We ran r2SCAN+rVV10 on Li$_{9}$Na$_{2}$RbSi$_{12}$O$_{30}$ (space group C2/m, no. 12) and found that its volume is 12.4 Å³/atom.

We ran DFT-r2SCAN on Zr$_{8}$Ge$_{8}$Sb$_{2}$AsTe$_{5}$ (space group P1, no. 1) and found that its volume is 21.5 Å³/atom.

When Ru3OsP4 (space group Pm) is calculated with DFT-r2SCAN, the volume is 13.6 Å³/atom.

When BeCa$_{2}$GeSiO$_{7}$ (space group P2$_{1}$, no. 4) is calculated with r2SCAN+rVV10, the volume is 11.7 Å³/atom.

We ran DFT-r2SCAN on ZrCdO$_{3}$ (space group Pna2$_{1}$, no. 33) and found that its volume is 12.6 Å³/atom.

When UY$_{7}$Tl$_{4}$Cl$_{28}$ (space group P1, no. 1) is calculated with r2SCAN+rVV10, the volume is 27.0 Å³/atom.

When TiInS$_{2}$ (space group R$\bar{3}$m, no. 166) is calculated with DFT-r2SCAN, the volume is 21.4 Å³/atom.

When Hf2O3Se (space group P21/c) is calculated with DFT-r2SCAN, the volume is 13.2 Å³/atom.

We ran r2SCAN+rVV10 on Mg$_{4}$CuO$_{5}$ (space group I4/m, no. 87) and found that its volume is 9.3 Å³/atom.

We ran DFT-r2SCAN on Mg$_{23}$Y$_{6}$ (space group Fm$\bar{3}$m, no. 225) and found that its volume is 24.7 Å³/atom.

When Nd$_{7}$O$_{8}$Te$_{2}$ (space group I4mm, no. 107) is calculated with r2SCAN+D4, the volume is 21.3 Å³/atom.

When Mg$_{14}$PbCaTe$_{16}$ (space group P$\bar{4}$m2, no. 115) is calculated with DFT-r2SCAN, the volume is 35.2 Å³/atom.

When PdMgSi (space group Pnma, no. 62) is calculated with DFT-r2SCAN, the volume is 16.1 Å³/atom.

We ran DFT-r2SCAN on Sn$_{2}$Ti$_{5}$B$_{8}$ (space group P$\bar{6}$m2, no. 187) and found that its volume is 11.0 Å³/atom.

We ran B3LYP on BeZn$_{11}$Cd$_{11}$HgO$_{24}$ (space group P1, no. 1) and found that its volume is 14.2 Å³/atom.

We ran DFT-r2SCAN on defect chalcopyrite Al$_{2}$ZnTe$_{4}$ and found that its volume is 31.1 Å³/atom.

When Au$_{2}$W$_{3}$C$_{2}$ (space group P6$_{3}$/mmc, no. 194) is calculated with DFT-r2SCAN, the volume is 13.2 Å³/atom.

When RbNb3Mo2O14 (space group Imm2) is calculated with DFT-HSE06, the volume is 14.0 Å³/atom.

We ran rev-vdW-DF2 on AlS (space group P$\bar{6}$2c, no. 190) and found that its volume is 22.4 Å³/atom.

When Zr$_{3}$CCl$_{8}$ (space group Fmmm, no. 69) is calculated with DFT-r2SCAN, the volume is 37.1 Å³/atom.

When Li2ZrO3 (space group C2/m) is calculated with DFT-r2SCAN, the volume is 10.3 Å³/atom.

We ran DFT-r2SCAN on Ni8Zn3Si13 (space group F-43m) and found that its volume is 13.1 Å³/atom.

When NaTlBi2Ti2O8 (space group P21) is calculated with r2SCAN+rVV10, the volume is 14.1 Å³/atom.

When Cs2Sc4O7 (space group C2/m) is calculated with r2SCAN+rVV10, the volume is 15.6 Å³/atom.

When ZnI2 (space group P1) is calculated with DFT-r2SCAN, the volume is 37.9 Å³/atom.

We ran DFT-r2SCAN on Al$_{3}$Cu$_{26}$PtSc$_{6}$ (space group P$\bar{4}$m2, no. 115) and found that its volume is 13.4 Å³/atom.

We ran DFT-r2SCAN on LuHf$_{2}$Pt$_{3}$SnGeBi (space group C222$_{1}$, no. 20) and found that its volume is 21.5 Å³/atom.

We ran r2SCAN+rVV10 on LiIn2Al2As3Te2 (space group I-4m2) and found that its volume is 27.4 Å³/atom.

When Al$_{5}$InZn$_{4}$S$_{12}$ (space group P1, no. 1) is calculated with DFT-HSE06, the volume is 21.8 Å³/atom.

When LaB$_{2}$C (space group Pmma, no. 51) is calculated with DFT-r2SCAN, the volume is 13.0 Å³/atom.

When Mo$_{2}$Ti$_{3}$ (space group R$\bar{3}$m, no. 166) is calculated with DFT-r2SCAN, the volume is 16.1 Å³/atom.

We ran r2SCAN+U on TaCu$_{16}$Y$_{7}$O$_{32}$ (space group P1, no. 1) and found that its volume is 11.0 Å³/atom.